First-principles data

InIr2O6 (space group P-31m)
functional: SevenNet-l3i5 (machine-learned potential)
remark: doubtful: the cell is unstable against strain in DFT
elastic constant C44: 44.49 GPa
Poisson's ratio (Hill average): 0.363
longitudinal speed of sound in a polycrystal: 4.494 km/s
transverse speed of sound in a polycrystal: 2.084 km/s
elastic Debye temperature: 304.3 K

CuMnZr2 (space group P4/mmm)
functional: PET-OMat-S (machine-learned potential)
elastic constant C44: 29.26 GPa
Poisson's ratio (Hill average): 0.371
longitudinal speed of sound in a polycrystal: 4.840 km/s
transverse speed of sound in a polycrystal: 2.192 km/s
elastic Debye temperature: 287.0 K

Al2Mo5 (space group R-3m)
functional: EAM (force field)
elastic constant C44: 70.72 GPa
highest zone-centre vibration of the computed cell: 275.6 cm⁻¹
Poisson's ratio (Hill average): 0.309
longitudinal speed of sound in a polycrystal: 5.837 km/s
transverse speed of sound in a polycrystal: 3.067 km/s
elastic Debye temperature: 404.0 K

MgScPt (space group P-62m)
functional: PET-OMat-S (machine-learned potential)
elastic constant C44: 40.10 GPa
Poisson's ratio (Hill average): 0.381
longitudinal speed of sound in a polycrystal: 4.059 km/s
transverse speed of sound in a polycrystal: 1.777 km/s
elastic Debye temperature: 223.2 K

IrRu5 (space group P-62m)
functional: PET-OMat-S (machine-learned potential)
elastic constant C44: 152.2 GPa
Poisson's ratio (Hill average): 0.260
longitudinal speed of sound in a polycrystal: 6.264 km/s
transverse speed of sound in a polycrystal: 3.570 km/s
elastic Debye temperature: 491.6 K

CHfSiZr (space group P4/mmm)
functional: SevenNet-0 (machine-learned potential)
elastic constant C44: 55.69 GPa
Poisson's ratio (Hill average): 0.279
longitudinal speed of sound in a polycrystal: 5.916 km/s
transverse speed of sound in a polycrystal: 3.274 km/s
elastic Debye temperature: 425.2 K

γ′-Fe3NNi
functional: DFT-PBEsol
elastic constant C44: 61.49 GPa
largest spin moment on one atom: 2.228 μB
Poisson's ratio (Hill average): 0.290
longitudinal speed of sound in a polycrystal: 5.696 km/s
transverse speed of sound in a polycrystal: 3.100 km/s
elastic Debye temperature: 474.0 K

Cu5In4Ni3 (space group P-3m1)
functional: PET-OMat-S (machine-learned potential)
elastic constant C44: 15.59 GPa
Poisson's ratio (Hill average): 0.428
longitudinal speed of sound in a polycrystal: 3.921 km/s
transverse speed of sound in a polycrystal: 1.388 km/s
elastic Debye temperature: 191.9 K

ScNi2Al2 (space group P4/nmm)
functional: SevenNet-0 (machine-learned potential)
elastic constant C44: 28.13 GPa
Poisson's ratio (Hill average): 0.414
longitudinal speed of sound in a polycrystal: 5.356 km/s
transverse speed of sound in a polycrystal: 2.050 km/s
elastic Debye temperature: 280.0 K

Pt3SiZn2 (space group R-3m)
functional: PET-OMAD-S (machine-learned potential)
elastic constant C44: 37.17 GPa
Poisson's ratio (Hill average): 0.359
longitudinal speed of sound in a polycrystal: 4.358 km/s
transverse speed of sound in a polycrystal: 2.045 km/s
elastic Debye temperature: 276.8 K

AgAl2Cu4 (space group I4/mmm)
functional: PET-OMat-S (machine-learned potential)
elastic constant C44: 82.68 GPa
Poisson's ratio (Hill average): 0.358

ordered Cd0.25Hg0.75Se (space group I-42m)
functional: PET-OMat-S (machine-learned potential)
elastic constant C44: 21.82 GPa
Poisson's ratio (Hill average): 0.341
longitudinal speed of sound in a polycrystal: 2.953 km/s
transverse speed of sound in a polycrystal: 1.450 km/s
elastic Debye temperature: 155.0 K

Co4NiPt5 (space group P4/mmm)
functional: EAM (force field)
elastic constant C44: 94.76 GPa
Poisson's ratio (Hill average): 0.372
longitudinal speed of sound in a polycrystal: 4.391 km/s
transverse speed of sound in a polycrystal: 1.980 km/s
elastic Debye temperature: 283.9 K

Br3FrMn (space group P6_3/mmc)
functional: DFT-PBEsol
remark: not the ground state
elastic constant C44: 3.62 GPa
largest spin moment on one atom: 4.372 μB
magnetocrystalline anisotropy (positive for an easy axis): -0.024 meV/atom
magnetocrystalline anisotropy per volume (positive for an easy axis): -0.118 MJ/m³
orbital moment of the most magnetic element: 0.012 μB
Poisson's ratio (Hill average): 0.300

CTiV (space group I4_1md)
functional: PET-OMat-S (machine-learned potential)
elastic constant C44: 119.0 GPa
Poisson's ratio (Hill average): 0.290
longitudinal speed of sound in a polycrystal: 7.216 km/s
transverse speed of sound in a polycrystal: 3.925 km/s
elastic Debye temperature: 567.8 K

InMgPdTi (space group P4mm)
functional: PET-OMat-S (machine-learned potential)
elastic constant C44: 44.47 GPa
Poisson's ratio (Hill average): 0.295

CdMg2S5Zn2 (space group I-4m2)
functional: MACE-MPA-0 (machine-learned potential)
elastic constant C44: 30.18 GPa
Poisson's ratio (Hill average): 0.336
longitudinal speed of sound in a polycrystal: 5.200 km/s
transverse speed of sound in a polycrystal: 2.585 km/s
elastic Debye temperature: 305.9 K

AlBaMgPt2 (space group I-4m2)
functional: PET-OMAD-S (machine-learned potential)
elastic constant C44: 35.20 GPa
Poisson's ratio (Hill average): 0.335
longitudinal speed of sound in a polycrystal: 3.648 km/s
transverse speed of sound in a polycrystal: 1.817 km/s
elastic Debye temperature: 219.1 K

Co2MoSi3 (space group R3m)
functional: MACE-MPA-0 (machine-learned potential)
elastic constant C44: 59.52 GPa
Poisson's ratio (Hill average): 0.338
longitudinal speed of sound in a polycrystal: 6.795 km/s
transverse speed of sound in a polycrystal: 3.363 km/s
elastic Debye temperature: 468.2 K

CoCuNi2 (space group R-3m)
functional: EAM (force field)
elastic constant C44: 64.14 GPa
Poisson's ratio (Hill average): 0.299
longitudinal speed of sound in a polycrystal: 5.401 km/s
transverse speed of sound in a polycrystal: 2.892 km/s
elastic Debye temperature: 430.1 K

Hf2Pt2AlBi (space group I-42d)
functional: PET-MAD-S 1.6 (machine-learned potential)
elastic constant C44: 49.72 GPa
highest zone-centre vibration of the computed cell: 312.3 cm⁻¹
Poisson's ratio (Hill average): 0.335
longitudinal speed of sound in a polycrystal: 3.884 km/s
transverse speed of sound in a polycrystal: 1.934 km/s
elastic Debye temperature: 233.7 K

Mg5Zr4 (space group I4/mmm)
functional: SevenNet-l3i5 (machine-learned potential)
elastic constant C44: 41.52 GPa
Poisson's ratio (Hill average): 0.310
longitudinal speed of sound in a polycrystal: 4.786 km/s
transverse speed of sound in a polycrystal: 2.512 km/s
elastic Debye temperature: 293.9 K

InLa2Pd6 (space group P-3m1)
functional: DFT-PBEsol
elastic constant C44: 21.75 GPa
Poisson's ratio (Hill average): 0.364
longitudinal speed of sound in a polycrystal: 3.954 km/s
transverse speed of sound in a polycrystal: 1.831 km/s
elastic Debye temperature: 228.1 K

Sc7InN8 (space group P4/mmm)
functional: PET-MAD-S 1.6 (machine-learned potential)
elastic constant C44: 159.1 GPa
Poisson's ratio (Hill average): 0.189